| Formula | Space group | Case | Method | Result | expt. |
|---|---|---|---|---|---|
| TiBi4 | C2/c | Hf substituting for Ti, 1 in 6 | HSE12s | density of states within about 0.4 eV of the Fermi level 0.535 states/eV per atom | - |
| Sr<sub>2</sub>PdCu<sub>4</sub>Sb<sub>3</sub> | P-4m2 | neutral argon in an interstitial position (Ar<sub>i</sub>), cell size N<sub>atoms</sub> = 30 | hybrid DFT (HSE06) | density of states within about 0.4 eV of the Fermi level 0.193 states/eV per atom | - |
| ullmannite (NiSbS) | - | arsenic dopant on an antimony site (As<sub>Sb</sub>), substituted fraction x = 1/8 | DFT (r2SCAN) | density of states within about 0.4 eV of the Fermi level 0.458 states/eV per atom | - |
| ScCoIn<sub>5</sub> | P4/mmm | - | DFT (r2SCAN) | density of states within about 0.4 eV of the Fermi level 0.388 states/eV per atom | - |
| LaRhSi<sub>2</sub> | C2/c | barium dopant on a lanthanum site (Ba<sub>La</sub>), substituted fraction x = 1/8 | vdW-DF2 | density of states within about 0.4 eV of the Fermi level 0.557 states/eV per atom | - |
| Ti6IrGe2 | P-62m | neutral O interstitial, 27-atom cell | TASK | density of states within about 0.4 eV of the Fermi level 0.782 states/eV per atom | - |
| Nb<sub>5</sub>S<sub>2</sub> | P-1 | neutral carbon in an interstitial position (C<sub>i</sub>), cell size N<sub>atoms</sub> = 28 | HSEsol | density of states within about 0.4 eV of the Fermi level 0.532 states/eV per atom | - |
| Hf<sub>2</sub>ZrScAl<sub>6</sub> | C2 | - | vdW-DF3-opt2 | density of states within about 0.4 eV of the Fermi level 0.636 states/eV per atom | - |
| corundum-type V<sub>2</sub>O<sub>3</sub> | R-3c | - | hybrid DFT (HSE06) | density of states within about 0.4 eV of the Fermi level 0.002 states/eV per atom; largest spin moment on one atom 1.674 μB | ordered moment = 1.2 μB (for V) |
| Zr<sub>2</sub>AuAg | P4mm | neutral zirconium antisite on the gold site (Zr<sub>Au</sub>), cell size N<sub>atoms</sub> = 32 | HISS | density of states within about 0.4 eV of the Fermi level 0.489 states/eV per atom | - |
| TaRuPd<sub>2</sub> | P4/mmm | iron dopant on a ruthenium site (Fe<sub>Ru</sub>), substituted fraction x = 1/8 | DFT (r2SCAN) | density of states within about 0.4 eV of the Fermi level 0.539 states/eV per atom; spin polarisation near the Fermi level -14.24 %; net spin moment of the cell 3.826 μB; largest spin moment on one atom 3.050 μB | - |
| TaPd | P4/nmm | - | DFT (r2SCAN) | density of states within about 0.4 eV of the Fermi level 0.564 states/eV per atom | - |
| A15 Cr3Rh | Pm-3n | Y substituting for Rh, 25% Y | vdW-DF-cx | density of states within about 0.4 eV of the Fermi level 1.214 states/eV per atom | - |
| Co<sub>5</sub>IrCu<sub>2</sub>Al<sub>6</sub> | Pm | - | DFT (r2SCAN) | density of states within about 0.4 eV of the Fermi level 0.541 states/eV per atom; spin polarisation near the Fermi level -38.84 %; largest spin moment on one atom 2.013 μB | - |
| IrCuIn<sub>4</sub> | P4/mmm | neutral indium antisite on the copper site (In<sub>Cu</sub>), cell size N<sub>atoms</sub> = 24 | r²SCAN+rVV10 | density of states within about 0.4 eV of the Fermi level 0.396 states/eV per atom | - |
| Sr<sub>3</sub>Ca<sub>2</sub>Sb<sub>3</sub> | P6<sub>3</sub>/mcm | neutral antimony vacancy (V<sub>Sb</sub>), cell size N<sub>atoms</sub> = 32 | hybrid DFT (HSE06) | density of states within about 0.4 eV of the Fermi level 0.291 states/eV per atom | - |
| AlB2-type HfB<sub>2</sub> | - | - | PBEsol+SOC | density of states within about 0.4 eV of the Fermi level 0.096 states/eV per atom | - |
| cubic perovskite KCuF<sub>3</sub> | - | aluminum dopant on a copper site (Al<sub>Cu</sub>), substituted fraction x = 1/7 | hybrid DFT (HSE06) | density of states within about 0.4 eV of the Fermi level 0.160 states/eV per atom | - |
| AlTiSr₂O₆ | Fm3̄m, no. 225 | La_Sr, 1 in 8 | DFT-PBEsol | density of states within about 0.4 eV of the Fermi level 0.408 states/eV per atom | - |
| Ni8SnAs2 | P-1 | - | DFT (r2SCAN) | density of states within about 0.4 eV of the Fermi level 0.694 states/eV per atom | - |
| MoVS<sub>2</sub>Se<sub>2</sub> | P-6m2 | neutral molybdenum antisite on the selenium site (Mo<sub>Se</sub>), cell size N<sub>atoms</sub> = 24 | DFT (LDA) | density of states within about 0.4 eV of the Fermi level 0.549 states/eV per atom; spin polarisation near the Fermi level -2.96 %; net spin moment of the cell 0.691 μB; largest spin moment on one atom 0.585 μB | - |
| Mg<sub>4</sub>IrPdGe<sub>2</sub> | P-6m2 | tin dopant on a germanium site (Sn<sub>Ge</sub>) (next to 3 Ir), doped with 12.5% tin | TM | density of states within about 0.4 eV of the Fermi level 0.205 states/eV per atom | - |
| Ta<sub>2</sub>TiC<sub>3</sub> | Pmmm | neutral titanium antisite on the tantalum site (Ti<sub>Ta</sub>) (site 2 of 3), cell size N<sub>atoms</sub> = 48 | DFT (r2SCAN) | density of states within about 0.4 eV of the Fermi level 0.296 states/eV per atom | - |
| La<sub>2</sub>CuO<sub>4</sub> | Cmce | - | BEEF-vdW | density of states within about 0.4 eV of the Fermi level 0.149 states/eV per atom | - |